Computed values

La3Pd7B2 (R-3m) was studied in r²SCAN, where its nearest-neighbour Pd–B distance equals 2.17 Å, its closest Pd–Pd contact distance equals 2.79 Å and its nearest-neighbour La–Pd distance equals 3.17 Å.

Ba4CaMn2O9 (P321) was studied in r2SCAN+U, where its mean Bader atomic volume of barium equals 23.3 Å^3, its mean Bader atomic volume of calcium equals 12.2 Å^3, its mean Bader atomic volume of manganese equals 6.7 Å^3 and its mean Bader atomic volume of oxygen equals 13.8 Å^3.

alpha-AlB4Lu was studied in r²SCAN, where its stiffness coefficient c44 equals 104 GPa, its stiffness coefficient c55 equals 104 GPa and its stiffness coefficient c66 equals 233 GPa.

FeO3Sc (P63/mmc) was studied in r2SCAN+U shifted to the HSE06 gap, where its long-wavelength index of refraction equals 2.13, its electronic contribution to the dielectric constant equals 4.52, its index of refraction at 589 nm equals 2.21, its birefringence Δn at long wavelengths equals 0.060, its refractive-index anisotropy at 589 nm equals 0.070 and its ν_d equals 18.

Within r2SCAN+rVV10, recoil-free γ-ray resonance absorption by antimony-121 in Ag3Ba2CaSb4 (P-4m2) is found to have a mean IS (vs. InSb) of -0.11 mm/s.

Within r2SCAN+rVV10, Rb3Pb2CeSe6 (C2/m) is found to have a formation energy from the elements of -1.25 eV/atom.

Within r2SCAN+U, LiFe(AsO4)(CO3) (P1) is found to have an atomic volume of 12.8 Å3/atom.

L12 Al3Ti (Pm-3m) was studied in r²SCAN, where its orbital-resolved DOS at E_F for Ti 3d (eV⁻¹ per Ti atom) equals 1.36 and its orbital-resolved DOS at E_F for Al 3p (eV⁻¹ per Al atom) equals 0.17.

BBaLiO3 (P21/c) was studied in r²SCAN, where its bulk modulus B_0 equals 72 GPa.

Within r2SCAN+rVV10, Cl5CsPu (C2/c) is found to have a net magnetization of 0.57 μB per atom.

K3O8PuV2 (C2/m) was studied in r2SCAN+U, where its average net Bader charge per K atom equals 0.86 e, its average net Bader charge per Pu atom equals 2.22 e, its average net Bader charge per V atom equals 2.24 e and its average net Bader charge per O atom equals -1.16 e.

Within r²SCAN, As4Mn3Rh (P2/m) is found to have a μ_0M of 0.99 T and a spin polarization P at the Fermi energy of 43 %.

Within r²SCAN, recoil-free γ-ray resonance absorption by iridium-193 in B2Ir5Mg2Nb (P4/mbm) is found to have a mean IS (vs. metallic Ir) of 0.05 mm/s.

Within r2SCAN+rVV10, ClLaSe (Pnma) is found to have an average net Bader charge per La atom of 1.96 e, an average net Bader charge per Se atom of -1.20 e and an average net Bader charge per Cl atom of -0.76 e.

Within r²SCAN, Au5Ba2Ga5 (Amm2) is found to have a per-atom electron population of the occupied Ba(5p) states of 6.0, an occupied Ba 5p band centre relative to E_F of -13.98 eV, a per-atom electron population of the occupied Au(5d) states of 9.6, an occupied Au 5d band centre relative to E_F of -5.01 eV, a per-atom electron population of the occupied Ga(4s) states of 1.2 and an occupied Ga 4s band centre relative to E_F of -6.78 eV.

V8Fe (I4/mmm) was studied in r²SCAN, where its hyperbolic bandwidth equals 0.00 eV and its average interband contribution to Im(ε) in the 800–2500 nm range equals 42.

Within r²SCAN, AgS8Sc5 (F-43m) is found to have a nearest-neighbour Sc–S distance of 2.47 Å and a nearest-neighbour Ag–S distance of 2.50 Å.

Within r²SCAN, As2CrMn (Pnnm) is found to have a rigidity modulus of 55.7 GPa, a tensile modulus of 135 GPa, a Poisson's ratio ν of 0.21, a theoretical density of 6.22 g/cm3, a bulk modulus of elasticity of 77.6 GPa and a universal elastic anisotropy index of 0.32.

Within r²SCAN, Ir2Ni2Rh3 (P-1) is found to have a stiffness coefficient c11 of 473 GPa, a stiffness coefficient c12 of 160 GPa, a stiffness coefficient c13 of 148 GPa, a stiffness coefficient c22 of 458 GPa, a stiffness coefficient c23 of 184 GPa and a stiffness coefficient c33 of 490 GPa.

Within r²SCAN, C3V4Zn3Zr2 (C2/c) is found to have a density of states at the Fermi level of 0.45 per eV per atom.

Within r²SCAN, ZnGa5Bi (P4/mmm) is found to have a per-atom electron population of the occupied Zn(3d) states of 9.9, an occupied Zn 3d band centre relative to E_F of -7.87 eV, a per-atom electron population of the occupied Ga(4s) states of 1.3, an occupied Ga 4s band centre relative to E_F of -5.60 eV, a per-atom electron population of the occupied Ga(4p) states of 2.0 and an occupied Ga 4p band centre relative to E_F of -4.28 eV.

Within r²SCAN, La5Pd2Rh2 (Cmce) is found to have a reflectivity at 450 nm of 51 %, a reflectivity at 550 nm of 53 %, a reflectivity at 633 nm of 54 % and a reflectivity at 650 nm of 55 %.

Within r²SCAN, CaZn2Si2O7·H2O (Aea2) is found to have a per-atom electron population of the occupied Zn(3d) states of 9.9, a Zn 3d-band center vs. VBM (occupied states) of -3.90 eV, a per-atom electron population of the occupied H(1s) states of 0.4, a H 1s-band center vs. VBM (occupied states) of -6.76 eV, a per-atom electron population of the occupied Si(3p) states of 0.9 and a Si 3p-band center vs. VBM (occupied states) of -4.20 eV.

Ga2ScZr (Amm2) was studied in r²SCAN, where its real part of the relative permittivity at 633 nm equals 0.35 and its ε″(633 nm) equals 15.